First-principles data

formula  space group  theory  result
orthorhombic Hf2N2Se  Immm  HSE06  calculated lowest direct bandgap 2.94 eV; calculated Eg^SOC 2.92 eV; calculated direct gap Eg,dir with spin-orbit coupling included 2.92 eV
rhombohedral NaPbIn2Br6  R3  r2SCAN+rVV10  ab-plane effective electron mass 2.1 m_0; me*[001] 28 m_0
hexagonal titanium monotelluride  P6_3/mmc  r²SCAN  DOS(EF) (with SOC) 0.47 per eV per atom
monoclinic LiSr2TcO6  P2_1/c  r²SCAN  DOS effective mass md* of the conduction band 2.2 m_0; CB effective density of states at room temperature 8e+19 cm^-3; energy difference between the first and second conduction bands 0.00 eV; hole effective mass 3.4 m_0; valence-band density-of-states effective mass 12 m_0; Nv at room temperature 1e+21 cm^-3
tetragonal Hf2NiPdCu2Al2  P-4m2  r²SCAN  n(Hf 5d) per atom summed over filled states 3.3; normalized first moment of the occupied Hf 5d projected density of states about EF -2.78 eV; n(Ni 3d) per atom summed over filled states 8.8; normalized first moment of the occupied Ni 3d projected density of states about EF -2.08 eV; n(Pd 4d) per atom summed over filled states 9.2; normalized first moment of the occupied Pd 4d projected density of states about EF -4.03 eV
tetragonal Mg3HfPt12  P4/mmm  r²SCAN  reflectivity at 450 nm 65 %; reflectivity at 550 nm 65 %; reflectivity at 633 nm 54 %; reflectivity at 650 nm 54 %
orthorhombic Ta2S  Pbcm  r²SCAN  lightness (L*) 78; a* 0.00; CIELAB b* (+ yellow, − blue) 3; CIELAB chroma 3
KNaGe2Cl6  C2/c  r2SCAN+rVV10  formation energy relative to the convex hull 40 meV atom⁻¹; cohesive energy of the solid 3.26 eV per atom; density ρ 2.41 g/cm3
rhombohedral LuSF  R-3m  r²SCAN  CBM effective mass 0.57 m_0
ternary skutterudite Co2Sn3Se3  -  r²SCAN  bulk modulus K 91 GPa
Y2RuRhGa  Imm2  r²SCAN  calculated electronic band gap 0.00 eV
Ti2W5  R-3m  r²SCAN  G 92.0 GPa; Young's modulus 246 GPa; Poisson's coefficient ν 0.34; density ρ 15.2 g/cm3; bulk modulus B 248 GPa; elastic anisotropy index Aᵁ 0.14
hexagonal FrAcO2  P6_3/mmc  r²SCAN  formation energy relative to the convex hull 0.0 meV atom⁻¹; density ρ 8.50 g/cm3; formation enthalpy with spin-orbit coupling -2.679 eV per atom
trigonal Hf3VMn8  P3m1  r²SCAN  V/N 15.4 Å³/atom
rhombohedral Ba2Ag2Zn15  R-3m  r²SCAN  bulk modulus K 64 GPa
cubic Sr2YBiO6  Fm-3m  r²SCAN  formation energy relative to the convex hull 93 meV atom⁻¹; cohesive energy of the solid 5.28 eV per atom; density ρ 6.18 g/cm3; formation enthalpy with spin-orbit coupling -2.530 eV per atom